sapphire (Al2O3), C-Zn pair (CAl–ZnAl), charge +2, spin 1, about C1 symmetry, nucleus: O with 4 Al at 1.88 to 2.05 Å, 4.48 Å from the atom with the most spin by DD-PBE0 on HSE06 geometries => isotropic ¹⁷O HFCC -14.2 MHz, A_dip(¹⁷O) (A∥ = A_iso + 2A_dip) -13.4 MHz, net spin within the atom's Voronoi cell 0.152 electrons
ordered Hf0.5Zr0.5O2 (space group Pc), Al-W pair (AlHf–WHf), polar orthorhombic phase, Hf and Zr in alternate (001) planes, charge -1, spin 1, about C1 symmetry, nucleus: O with 1 W at 2.09 Å, 2 Zr at 2.14 to 2.29 Å and 1 Hf at 2.25 Å, 2.09 Å from the atom with the most spin by r2SCAN on HSE06 geometries (remark: in a test radical the isotropic part was over 25% off the all-electron value) => isotropic ¹⁷O HFCC -2.27 MHz, A_dip(¹⁷O) (A∥ = A_iso + 2A_dip) 1.74 MHz
beta-Ga2O3 (space group C2/m), Li-Zr pair (LiGa–ZrGa), charge 0, spin 1/2, on the Ga site with 4 O at a mean 1.84 Å and the Ga site with 6 O at a mean 2.00 Å, about C1 symmetry, nucleus: O with 2 Ga at 1.89 to 2.00 Å and 1 Li at 1.94 Å, with the most spin by DD-PBE0 on HSE06 geometries => isotropic ¹⁷O HFCC -61.9 MHz, A_dip(¹⁷O) (A∥ = A_iso + 2A_dip) -128 MHz, eQV_zz/h at the ¹⁷O nucleus -12.7 MHz, net spin within the atom's Voronoi cell 0.835 electrons
monoclinic ZrO2 (space group P21/c), Hf-Ti pair (HfZr–TiZr), charge -1, spin 1/2, about C1 symmetry, nucleus: O with 2 Zr at 2.01 to 2.12 Å and 1 Ti at 2.05 Å, 2.05 Å from the atom with the most spin by DD-PBE0 on HSE06 geometries => isotropic ¹⁷O HFCC 4.33 MHz, A_dip(¹⁷O) (A∥ = A_iso + 2A_dip) -1.89 MHz, eQV_zz/h at the ¹⁷O nucleus 0.78 MHz, net spin within the atom's Voronoi cell 0.016 electrons
m-HfO2, Al-Ta pair (AlHf–TaHf), charge +1, spin 1/2, about C1 symmetry, nucleus: O with 1 Al at 2.08 Å and 2 Hf at 2.28 to 2.31 Å, with the most spin by r2SCAN on HSE06 geometries (remark: a lower, rearranged state exists; in a test radical the isotropic part was over 25% off the all-electron value) => isotropic ¹⁷O HFCC -94.8 MHz, A_dip(¹⁷O) (A∥ = A_iso + 2A_dip) -115 MHz
HfSiO4 (space group I41/amd), P on Si's site next to P on Si's site, charge +1, spin 1/2, about C1 symmetry, nucleus: O with 1 P at 1.61 Å and 2 Hf at 2.23 to 2.28 Å, 1.61 Å from the atom with the most spin by PBEsol on HSE06 geometries (remark: this charge is never the stable one) => isotropic ¹⁷O HFCC -17.7 MHz, A_dip(¹⁷O) (A∥ = A_iso + 2A_dip) -3.90 MHz, eQV_zz/h at the ¹⁷O nucleus -5.49 MHz, net spin within the atom's Voronoi cell 0.026 electrons
alpha-quartz SiO2 (space group P3221), Hf on Si's site next to Zr on Si's site, charge -1, spin 1/2, about C1 symmetry, nucleus: O with 2 Si at 1.61 to 1.62 Å, 3.58 Å from the atom with the most spin by r2SCAN on HSE06 geometries (remark: a lower, rearranged state exists; in a test radical the isotropic part was over 25% off the all-electron value) => isotropic ¹⁷O HFCC -16.3 MHz, A_dip(¹⁷O) (A∥ = A_iso + 2A_dip) -1.22 MHz
MgO (space group Fm-3m), Hg on Mg's site, charge +1, spin 1/2, about D4h symmetry, nucleus: O with 5 Mg at 2.09 to 2.17 Å and 1 Hg at 2.17 Å, 2.17 Å from the atom with the most spin, mean of 4 alike by HSE06 => isotropic ¹⁷O HFCC -37.3 MHz, A_dip(¹⁷O) (A∥ = A_iso + 2A_dip) -31.6 MHz, eQV_zz/h at the ¹⁷O nucleus -5.87 MHz, EFG asymmetry parameter η 0.00, net spin within the atom's Voronoi cell 0.184 electrons, integrated s spin density inside the atomic PAW sphere 0.006 electrons